180° domain wall on the (10-10) plane in wurtzite ZnO, (10-10) inversion domain boundary, IDB* structure, εxx = εyy = +4% with z ∥ c by r2SCAN+rVV10 -> d_mean(Zn) inside a domain 1.996 Å, average zinc bond length at the domain wall 1.999 Å, mean Zn bond length at the transition state for domain-wall motion 2.015 Å
180° domain wall on the (31-40) plane in wurtzite ZnS, IDB* wall with one kink per 3.5 unit cells, moving by kink propagation, -4% biaxial strain in the basal plane by r2SCAN+rVV10 -> d_mean(Zn) inside a domain 2.287 Å, average zinc bond length at the domain wall 2.279 Å, mean Zn bond length at the transition state for domain-wall motion 2.275 Å